SrReH9 (No. 194) by PBEsol -> E_f -0.32 eV atom⁻¹